## Ge₂Sb₂S₅ in P3̄m1, #164, freestanding sheet, 2 ML
rev-vdW-DF2 results
ionization energy: 5.57 eV

## MgCd₂ZnO₄ in P3m1, #156, In replacing Cd (site 1 of 2), substitution level 1/8
DFT (LDA) results
remark: doubtful: it includes the strain energy of another functional's geometry
substitutional energy: -0.87 eV

## MgZrInC in P6̄m2, #187, O replacing C, substitution level 1/8
DFT-PBEsol results
substitutional energy: -4.24 eV

## PrH3O3 in P63/m
DFT-PBE results
a-axis lattice constant: 6.536 Å
cell length c: 3.738 Å
mass per unit volume: 4.609 g/cc
nearest-neighbor distance averaged over all atoms: 1.197 Å
shortest interatomic distance: 0.974 Å
expt.: a = 6.48, c = 3.77 Å (Y(OH)3 type), density 4730 kg/m³ (hexagonal)